Calculated properties

Calculations on Be_Si at the extrinsic Frank partial in Si (No. 227) (Burgers vector 1/3⟨111⟩, line along ⟨110⟩, fault plane (111), core structure: 5/7 ring, with every atom fourfold, one defect per 15.4 Å of line) with dielectric-dependent r2SCAN hybrid on r2SCAN geometries (remark: the same calculation in r2SCAN missed its lab check) yield a binding energy to the dislocation (positive if they attract, Fermi level at mid-gap, charge 0 at the core and -2 in the bulk) of 1.24 eV.

Calculations on a P substitutional on Si complexed with a Hf substitutional on Si in low quartz (SiO2) (in its lowest form at each charge) with HSE06 (remark: not checked against measurements) yield a change in formation energy at a hydrostatic volume change of -1.5% (charge +1, Fermi level at the valence band top) of 41 meV, a change in formation energy at a hydrostatic volume change of +1.5% (charge +1, Fermi level at the valence band top) of -34 meV, a change in formation energy at -2% biaxial strain in the (001) plane (charge +1, Fermi level at the valence band top) of 93 meV, a change in formation energy at +2% biaxial strain in the (001) plane (charge +1, Fermi level at the valence band top) of -62 meV, a change in formation energy at -1% strain under uniaxial stress along [100] in the most favourable orientation (charge +1, Fermi level at the valence band top) of -42 meV and a change in formation energy at +1% strain under uniaxial stress along [100] in the most favourable orientation (charge +1, Fermi level at the valence band top) of -45 meV.

With r2SCAN+rVV10, we obtain for the etch step (*C)2(*CH)CH + O(g) → (*C)2(*CH)C• + OH(g) (O• taking H) on hydrogen-terminated diamond(100) (2×1), a single H on every dimer atom (1.01 nm² cell) (remark: other bonds change too) a zero-point correction to the reaction energy (from the separated reactants to the separated products) of -0.11 eV.

With a collision-limit estimate on r2SCAN-D4//PBE0-D3(BJ), we obtain for the gas-phase reaction [Ca(Me-amd)2]2 → 2 Ca(Me-amd)2 (Me-amd: N,N'-dimethylacetamidinato) (remark: not checked against measurements) a log10 of an upper bound on the high-pressure rate constant in s⁻¹ (200 °C) of -0.5, a log10 of an upper bound on the high-pressure rate constant in s⁻¹ (300 °C) of 2.9 and a log10 of an upper bound on the high-pressure rate constant in s⁻¹ (400 °C) of 5.3.

With r2SCAN, we obtain for a Si dangling bond (backed by three Si) near the interface of Al2O3 on Si(001) (0.5 Å into the Si from interface 2, the lower (001) face of Si against Al2O3, total charge +1, reaction: Si-H → bare Si + H in a nearby bond) (remark: one path at one site in one model; the same calculation in HSE06 missed its lab check) an energy of the transition state relative to the neutral passivated site alone and a hole at the valence edge of Si of 2.41 eV and an energy of the final state relative to the neutral passivated site alone and a hole at the valence edge of Si of 1.76 eV.

With DD-r2SCAN, we obtain for N at an interstitial site complexed with a Ti substitutional on Hf in baddeleyite-type HfO2 (net spin 0 μB at charge -1 and 1 μB at charge -2, in a metastable form at charge -2) (remark: one charge is never the lowest (negative U); one vibration describes it poorly; the host also self-traps holes; such values missed their lab check) an emission width at 0 K (hole capture at charge -2) of 0.43 eV.

With HSE06-D3(BJ)//r2SCAN+rVV10, we obtain for the reaction Ga(NMe2)* + F* + Ga(NMe2)3(g) → Ga(NMe2)2* + GaF(NMe2)2(g) at a top Ga atom (originally bonded to 3 N and 3 F) on GaN (0001) slab carrying 0.75 F per top Ga (1.40 nm² cell) (remark: not checked against measurements; a state may be metastable; the polar slab has an unscreened field) a reaction energy of the ligand's uptake of -0.35 eV.

Calculations on a Ta substitutional on W complexed with a Cl substitutional on S in tungstenite (WS2) (No. 194) (2H polytype, at the measured lattice, charge 0, atom: S with 2 W at 2.41 Å and 1 Ta at 2.43 Å, 2.4 Å from the defect) with PBEsol ΔSCF on r2SCAN geometries (remark: such values missed their lab check, which had only other elements) yield a core-level S 2p binding-energy shift (relative to the perfect crystal) of -0.24 eV.

With HSE06, we obtain for charge-compensated Tb-doped tetragonal ZrO2 (P42/nmc) with Tb on 18.8% of cation sites and vacancies on 4.69% of O sites (stress-free, one quasi-random Zr26Tb6O61 cell) (remark: not checked against measurements; the tetragonal cell is distorted, and is tetragonal only on average; nearer to cubic than to tetragonal) a mean optical permittivity of 4.54.

With r2SCAN-D4//ωB97X-D3(BJ), we obtain for the gas-phase ion-pair formation e⁻ + SeH(hmds) → SeH⁻ + hmds⁺ (rearranged) + e⁻ (hmds: bis(trimethylsilyl)amido) (remark: not checked against measurements) a thermochemical threshold energy at 0 K of 6.00 eV.

Calculations on a Ga monovacancy complexed with a S substitutional on As in zinc blende GaAs (net spin 2 μB at charge 0 and 1 μB at charge -1) with HSE06 (remark: the spin is unsure; from an extrapolated curve; such values missed their lab check) yield a relaxation energy (charge 0, from the geometry of charge -1) of 0.14 eV and a Huang Rhys factor (charge 0, from the geometry of charge -1) of 12.

With LAK on r2SCAN geometries, we obtain for Cd-doped GaSb (F-43m, 5.5×10²⁰ cm⁻³, 3.12% of Ga sites substituted) (periodic array of neutral dopants, at the undoped r2SCAN+rVV10 lattice, no spin-orbit coupling) (remark: not checked against measurements) an energy of the conduction valley at L relative to the band edge (undoped host) of 0.126 eV, a change on doping in the energy of the conduction valley at L relative to the band edge of -0.006 eV, an energy of the conduction valley at 0.81 of the way from Γ to X relative to the band edge (undoped host) of 0.455 eV and a change on doping in the energy of the conduction valley at 0.81 of the way from Γ to X relative to the band edge of -0.002 eV.